Calculated properties

| formula | system | functional | remark | defect-induced initial-state Si 2p CLS of a single atom at 0.8 Å from the centre of the defect [eV] | defect-induced O 1s core-level binding energy shift (initial-state approximation, mean of 2 atoms at 2.0 Å from the defect centre) [eV] | defect-induced initial-state Si 2p CLS of a single atom at 2.7 Å from the centre of the defect [eV] | defect-induced initial-state O 1s CLS of a single atom at 3.1 Å from the centre of the defect [eV] | defect-induced initial-state Si 2p CLS of a single atom at 3.1 Å from the centre of the defect [eV] | defect-induced initial-state Si 2p CLS of a single atom at 3.4 Å from the centre of the defect [eV] |
|---|---|---|---|---|---|---|---|---|---|
| SiO2 on Si(111) | Si dangling bond (backed by two O and one Si) with added F (charge 0; 1.6 Å into the amorphous SiO2 from the interface; nearest its centre are F at 0.8 Å, Si at 0.8 Å and O at 2.0 Å) in a stack | PBEsol on HSE06 geometries | atoms' shifts narrowly missed their lab check; one small model of the interface | 0.77 | 0.21 | 0.18 | -0.39 | 0.10 | 0.13 |